{"formula": "ordered Al₀.₇₅In₀.₂₅N", "sg": "Pm3̄m, cubic", "xc": "r2SCAN+D3(BJ)", "remark": "doubtful: it includes the strain energy of another functional's geometry", "energy relative to the composition-weighted average of AlN and InN in their Fm3̄m forms [meV/atom]": 294.7}
{"formula": "ordered Al₀.₅In₀.₅N", "sg": "P4/mmm, tetragonal", "xc": "LAK", "remark": "doubtful: it includes the strain energy of another functional's geometry", "energy relative to the composition-weighted average of AlN and InN in their Fm3̄m forms [meV/atom]": 346.8}
{"formula": "ordered Al₀.₂₅In₀.₇₅N", "sg": "Pm3̄m, cubic", "xc": "DFT (PBEsol)", "remark": "doubtful: the cell and its end members may not have kept one structure", "energy relative to the composition-weighted average of AlN and InN in their Fm3̄m forms [meV/atom]": 175.9}